Computed values

Q: What does HSE06 on r2SCAN geometries give for an O atom (bonded to 1 In, 2 Ga and 1 Zn; 3.91 Å from the defect) at an O vacancy with one H 3.2 Å away (charge -1; as H on metal; the missing O was bonded to 2 In, 1 Ga and 1 Zn; the metals nearest to the vacant site are Ga at 1.5 Å, In at 1.9 Å, In at 2.1 Å, Ga at 3.7 Å and In at 3.8 Å) in amorphous oxide with a metal composition of In:Ga:Zn = 4:1:1 (remark: such values missed their lab check; a learned potential made the glass; it may ionize in a larger cell; metals trap two of the electrons, and in HSE06 such forms are almost never as stable as charge +1; includes a lasting rearrangement of the glass)?
A: The oxygen-17 quadrupolar coupling C_Q is 2.60 MHz.

Task: estimate the LAK on r2SCAN geometries result for an O atom (bonded to 1 In and 3 Zn; 3.09 Å from the defect) at an O vacancy holding two H (charge 0; as two H on metals; the missing O was bonded to 2 In and 2 Zn; nearest metals Zn at 1.9 Å, In at 2.4 Å, Zn at 2.6 Å, In at 2.8 Å and Zn at 3.0 Å) in amorphous In-Zn oxide (In:Zn = 1:2) (remark: such values missed their lab check; a learned potential made the glass).
Answer: oxygen-17 quadrupolar coupling C_Q -1.17 MHz

Q: What does HSE06 on r2SCAN geometries give for an O atom (bonded to 2 In and 2 Ga at 1.88 to 2.46 Å) in a-InGaO (In:Ga = 2:1) (melt-quench model no. 7, without defects) (remark: such values missed their lab check; a learned potential made the glass)?
A: The oxygen-17 quadrupolar coupling C_Q is 3.74 MHz.

Q: What does HSE06 on r2SCAN geometries give for an O atom (bonded to 2 In, 1 Ga and 1 Zn; 3.77 Å from the defect) at an O vacancy with one H 2.9 Å away (charge -1; as H on metal; the missing O was bonded to 1 In, 1 Ga and 2 Zn; the metals nearest to the vacant site are Ga at 1.7 Å, In at 1.9 Å, Zn at 2.2 Å, Zn at 2.3 Å and In at 3.6 Å) in amorphous oxide with a metal composition of In:Ga:Zn = 3:2:1 (remark: such values missed their lab check; a learned potential made the glass; it may ionize in a larger cell; metals trap two of the electrons, and in HSE06 such forms are almost never as stable as charge +1)?
A: The oxygen-17 quadrupolar coupling C_Q is -3.02 MHz.

Task: estimate the r2SCAN result for an O atom (bonded to 4 In at 2.14 to 2.39 Å) in a-InZnO (In:Zn = 5:1) (melt-quench model no. 5, without defects) (remark: such values missed their lab check; a learned potential made the glass).
Answer: oxygen-17 quadrupolar coupling C_Q 1.26 MHz and quadrupole asymmetry parameter η 0.43

Q: What does r2SCAN give for an O atom (bonded to 1 Ga and 2 Zn at 1.81 to 1.95 Å) in amorphous Ga-Zn oxide (Ga:Zn = 1:1) (defect-free, quenched sample 3) (remark: such values missed their lab check; a learned potential made the glass)?
A: The oxygen-17 quadrupolar coupling C_Q is 4.83 MHz and the quadrupole asymmetry parameter η is 0.25.

Q: What does HSE06 on r2SCAN geometries give for an O atom (bonded to 1 In, 2 Ga and 1 Zn; 3.02 Å from the defect) at interstitial H (charge -1; as a hydroxyl; nearest metals Ga at 2.3 Å, Ga at 2.5 Å, Ga at 2.5 Å, Ga at 2.6 Å and Ga at 2.7 Å) in amorphous oxide with a metal composition of In:Ga:Zn = 1:4:1 (remark: such values missed their lab check; a learned potential made the glass; it may ionize in a larger cell; metals trap two of the electrons, and in HSE06 such forms are almost never as stable as charge +1)?
A: The oxygen-17 quadrupolar coupling C_Q is 1.53 MHz.

Task: estimate the r2SCAN result for an O atom (bonded to 3 In and 1 Zn; 3.48 Å from the defect) at an O vacancy (charge +2; the missing O was bonded to 1 In and 2 Zn; nearest metals Zn at 2.0 Å, In at 2.0 Å, Zn at 2.1 Å, Ga at 3.5 Å and In at 3.7 Å) in amorphous oxide with a metal composition of In:Ga:Zn = 1:2:1 (remark: such values missed their lab check; a learned potential made the glass; includes a lasting rearrangement of the glass; the sign means little, as η is near 1).
Answer: oxygen-17 quadrupolar coupling C_Q -2.79 MHz and quadrupole asymmetry parameter η 0.92